At the PBEsol level, the (100) surface of La3FeC3 (Cmcm) (8.6 Å film) shows a work function of 2.49 eV. According to PBEsol, ordered Hf0.5Zr0.5TiGe (Fmm2, orthorhombic) has a volume of 17.4 Å³ per atom.